scalar-relativistic r2SCAN predicts that an isolated neutral Os–Bi atom pair (different orbitals for different spins, lowest state found) has a net number of unpaired spins (0.5 Å apart) of 1, a net number of unpaired spins (0.6 Å apart) of 1, a net number of unpaired spins (0.7 Å apart) of 1, a net number of unpaired spins (0.8 Å apart) of 1, a net number of unpaired spins (0.9 Å apart) of 1 and a net number of unpaired spins (1 Å apart) of 1.

scalar-relativistic r2SCAN gives an isolated neutral He–Ni atom pair (b = 0 trajectory on the lowest electronic state found, as a function of relative translational energy) (remark: not checked against measurements) a distance of closest approach (at 1 eV) of 1.439 Å, a distance of closest approach (at 3 eV) of 1.169 Å, a distance of closest approach (at 10 eV) of 0.944 Å, a distance of closest approach (at 30 eV) of 0.745 Å, a distance of closest approach (at 100 eV) of 0.527 Å and a distance of closest approach (at 300 eV) of 0.3615 Å.

ωB97M-V//ωB97X-D3(BJ) predicts that gaseous Sc(OMe)2 (name: dimethoxoscandium) has a change in the cation's energy on relaxing from the neutral's geometry of -0.14 eV and a change in the anion's energy on relaxing from the neutral's geometry of -0.03 eV.

ωB97X-D3(BJ) predicts that gaseous Al(CH3)2 has a dipole moment of 0.54 D.

r2SCAN gives a silicon monovacancy near the interface of HfO2 with the (001) face of silicon (8.5 Å into the Si from interface 1, the upper (001) face of Si against HfO2, at a site bonded to 4 Si, Fermi level at the VBM of Si, against Si) (remark: one site in one model; not checked against measurements) a formation energy (charge +2) of 4.28 eV, a formation energy (charge +1) of 3.93 eV, a formation energy (charge 0) of 4.00 eV and a formation energy (charge -2) of 5.24 eV.

ωB97M-V//ωB97X-D3(BJ) predicts that the appearance of H⁺ from gaseous FeH2(CO) under electron impact (co-products: FeH(CO) + 2 e⁻) (remark: not checked against measurements; a ground state's spin is unsure) has a thermochemical threshold energy at 0 K of 15.42 eV.

r2SCAN gives H bound to the Hf vacancy in HfC (Fm-3m, #225) (H adjacent to 5 Hf, with C of the host shifted off the regular lattice sites) (remark: rough, from a coarse k-mesh) a relaxation volume of 2.0 Å³.

HSE06 gives As on Si's site in alpha-quartz SiO2 (P3221) (net spin 1 μB at charge 0 and 0 μB at charge -1) (remark: one charge is never the lowest (negative U); such values missed their lab check) an emission width at 0 K (electron capture at charge 0) of 0.72 eV and an emission width at 0 K (hole capture at charge -1) of 0.65 eV.

RPBE predicts that O segregant at the Al-terminated Cu(111)/α-Al2O3(0001) coincidence interface (solute coverage 1 atom per 0.72 nm², 13:4 coincidence cell, 13.9° rotation, Al2O3 strained -4.2% and -4.2%) (remark: not checked against measurements; an idealized interface, with no sites tried inside the Al2O3; the cell's two interfaces act on each other across the thin layer) has a segregation energy from an interstitial site in bulk Cu (negative if bound) (most stable site) of -2.77 eV.

r2SCAN+rVV10 predicts that C2H4 adsorbed on Mo(110), with half a layer of O in threefold hollows (2×1) (coverage 0.89 per nm², intact) (remark: a bond of the surface opens) has a deformation energy of the surface of 0.40 eV, a deformation energy of the adsorbate of 1.89 eV, an interaction energy of the deformed adsorbate and surface of -3.67 eV, a nonlocal dispersion term of the adsorption energy of -0.34 eV, a zero-point energy change on adsorption of 0.02 eV and a highest harmonic wavenumber of the adsorbate of 3103 cm-1.

HSE06 on r2SCAN geometries gives an In atom (neighbours O at 2.05, 2.13, 2.18, 2.20 and 2.27 Å; H at 2.09 Å; nearest metal Zn at 3.02 Å; 2.09 Å from the defect) at interstitial H (charge 0; as H on metal; nearest metals Zn at 1.8 Å, Zn at 1.9 Å, In at 2.1 Å, Zn at 2.1 Å and In at 3.2 Å) in amorphous multicomponent oxide with In, Ga and Zn cations in a mole ratio of 5:1:6 (remark: a learned potential made the glass; the structure isn't a minimum in HSE06; this method's Ga and In couplings were 30 to 70% too small in two measured radicals; the isotropic part lacks core polarization; this form is never the stable one in HSE06) an isotropic ¹¹⁵In hyperfine coupling of -125 MHz, a principal ¹¹⁵In hyperfine value (smallest in size) of -106 MHz, a principal ¹¹⁵In hyperfine value (middle in size) of -132 MHz and a principal ¹¹⁵In hyperfine value (largest in size) of -138 MHz.

r2SCAN+rVV10 predicts that indium and tantalum co-doped ZrO2, antipolar orthorhombic phase (Pbca), at 3.12% and 3.12% of cation sites, respectively (zero stress, one Zr30InTaO64 special quasirandom structure (SQS)) has an effective coordination number of O of 3.4 and a mean bond length of O of 2.144 Å.

r2SCAN-D4//ωB97X-D3(BJ) predicts that gaseous RuF3Cl (name: chlorotrifluororuthenium) (remark: not checked against measurements; a ground state's spin is unsure) has an adiabatic ionization energy of 10.64 eV, a vertical electron affinity of 3.62 eV and an adiabatic electron affinity of 4.11 eV.

HSE06 predicts that an O atom (bonded to 1 H at 0.98 Å, 1 Ga at 1.91 Å and 1 Zn at 1.92 Å; bonded to the added H; 1.7 Å into the amorphous InGaZnO4 from the interface) at an O vacancy with added 2 H (charge +4; 1.8 Å into the amorphous InGaZnO4 from the interface) in a stack of Al2O3 on InGaZnO4 (both amorphous) (remark: one small model of the interface; includes a wider rearrangement of the stack; atoms move off their sites; the passivant doesn't stay bonded at the defect; the defect has rebonded away from its first site) has an intrinsic-atomic-orbital (IAO) charge of O (ground state) of -0.85 e.

scalar-relativistic r2SCAN predicts that an isolated neutral C–Au atom pair (putative electronic ground state) has a highest occupied orbital energy (0.2 Å apart) of -5.47 eV, a highest occupied orbital energy (0.25 Å apart) of -5.41 eV, a highest occupied orbital energy (0.3 Å apart) of -5.06 eV, a highest occupied orbital energy (0.35 Å apart) of -4.74 eV, a highest occupied orbital energy (0.4 Å apart) of -4.59 eV and a highest occupied orbital energy (0.45 Å apart) of -4.50 eV.

r2SCAN+rVV10 predicts that P21/c ZrO2 with 6.25% of the cations replaced by Ge (film constrained in plane to the (111) net of the polar phase, biaxially strained by -2%, own lowest-energy orientation, alloy modeled by one Zr30Ge2O64 SQS) (remark: the monoclinic phase is strongly distorted) has an effective coordination number of Ge of 5.3, a mean bond length of Ge of 1.894 Å, an effective coordination number of Zr of 6.2, a mean bond length of Zr of 2.120 Å, an effective coordination number of O of 3.1 and a mean bond length of O of 2.102 Å.